- Mn2(PO4)Cl [Pna21], Cl and O on each other's sites, charge: 0: r²SCAN+U antisite pair formation energy (nearby sites) 3.50 eV